compound  symmetry  system  method  remark  result
orthorhombic K2Rb3AuO2Te  No. 25  -  DFT-HSE06  -  mean Rb–neighbor distance (2 nearest neighbors) 2.833 Å
tetragonal Hf3Te2  No. 139  -  DFT (LDA)  -  density of states N(E) averaged over approximately EF ± 0.4 eV 0.633 states/eV per atom
HfTi2MoN4  P-3m1  (11-20) surface, 5.9 Å film  DFT-PBEsol  doubtful: the cells may differ in a second way, such as a distortion that only some of them made, so their differences needn't come from the stated change  surface energy per unit area 2.27 J m⁻²
TaMo4Se10  P1  sheet, 1 layer  rVV10  -  E_f -0.52 eV atom⁻¹
tetragonal CaPtCuGa2  No. 119  (100) surface plane, d_slab = 6.2 Å  DFT-PBEsol  -  surface energy per unit area 1.10 J m⁻²
wurtzite GaP  P63mc  Li substituting for Ga, 1 in 18  DFT-HSE06  doubtful: it includes the strain energy of another functional's geometry  energy of substitution 2.66 eV
thortveitite-type Cd2V2O7  -  -  SCAN  -  calculated band gap Eg 2.72 eV
Ti2CoGa3  P63/mmc  (10-10) surface, 13.0 Å film  DFT-PBEsol  -  electron work function 3.98 eV
cubic Ni4AuS8  No. 216  neutral sulfur vacancy (3-fold site), 26-atom cell, chemical potentials of the pure elements  SevenNet-0 (machine-learned potential)  -  formation energy 0.16 eV
cubic CaAgZn4  No. 216  substitutional zirconium impurity at the calcium site, sublattice concentration 1/4  WC  -  density of states N(E) averaged over approximately EF ± 0.4 eV 0.426 states/eV per atom
monoclinic Ba3AuAg3  No. 12  (100) surface plane, d_slab = 11.2 Å  r2SCAN+SOC  doubtful: it includes the strain energy of another functional's geometry  surface energy per unit area 0.49 J m⁻²
rhombohedral MgMnIn4S8  No. 160  substitutional tin impurity at the indium site (4-fold site), sublattice concentration 1/8  DFT-HSE06  not the ground state  density of states N(E) averaged over approximately EF ± 0.4 eV 0.054 states/eV per atom; spin polarisation near the Fermi level -15.67 %; net spin magnetic moment per cell 9.555 Bohr magnetons; largest local magnetic moment (spin contribution) 4.572 Bohr magnetons
orthorhombic Hf2NiSi3  No. 69  -  r2SCAN+rVV10  doubtful: it includes the strain energy of another functional's geometry  E_f -0.70 eV atom⁻¹
CsAuTe2Se  C2/c  -  EV93  -  calculated smallest valence-to-conduction band gap at the same k-point 0.993 eV
trigonal CoBr2  No. 164  free-standing 2D crystal, layer count 4  vdW-DF-cx+U+SOC  -  largest local magnetic moment (spin contribution) 2.639 Bohr magnetons; magnitude of the largest atomic orbital magnetic moment 0.151 Bohr magnetons
monoclinic BiIn3Te6  No. 11  free-standing 2D crystal, 1 ML  r2SCAN+D3(BJ)  -  ionisation energy 4.58 eV
ZrTi2SnSe8  -  free-standing 2D crystal  DFT-r2SCAN  -  conduction band minimum below the vacuum level 5.78 eV
monoclinic Na2LaBiTe4  No. 10  substitutional strontium impurity at the lanthanum site, sublattice concentration 1/4  optPBE-vdW  doubtful: it includes the strain energy of another functional's geometry  energy of substitution 1.34 eV
monoclinic Sc6GeS5  No. 12  (010) surface plane, d_slab = 5.5 Å  DFT-PBEsol  -  surface energy per unit area 1.18 J m⁻²
rhombohedral Zn2HfGeO6  No. 146  -  SevenNet-0 (machine-learned potential)  -  shear modulus (VRH average) 32.52 GPa; Hill Young's modulus EH 90.81 GPa; frequency of the highest optical mode at Γ in the computed cell 647.0 cm⁻¹; energy relative to the composition-weighted average of ZnGeO3 and ZnHfO3 in their R-3 forms 27.30 meV atom⁻¹; VRH Poisson's ratio 0.396; aggregate compressional wave velocity VP 5.149 km/s
hexagonal Zr4C2SbAs  No. 187  substitutional lead impurity at the arsenic site, sublattice concentration 1/4  SCAN  doubtful: it includes the strain energy of another functional's geometry  energy of substitution 2.26 eV
tetragonal RuCoNiAl  No. 119  -  DFT-PBEsol  -  lowest zone-centre optic mode frequency (negative when imaginary) 176.5 cm⁻¹
VMn2Al5  I4/mmm  -  SevenNet-0 (machine-learned potential)  doubtful: it relaxed to a cell whose proportions differ from the given one's by over 8%  shear modulus (VRH average) 26.21 GPa; Hill Young's modulus EH 73.18 GPa; stiffness matrix element C11 147.9 GPa; stiffness matrix element C12 88.91 GPa; stiffness matrix element C13 113.6 GPa; stiffness matrix element C33 126.3 GPa
orthorhombic ordered AlP0.6Sb0.4  No. 44  -  DFT-PBEsol  -  reciprocal of the direction-averaged inverse hole effective mass 0.324 mₑ; shear modulus (VRH average) 37.71 GPa; Hill Young's modulus EH 96.08 GPa; VRH Poisson's ratio 0.274; Vickers hardness (empirical model) 5.694 GPa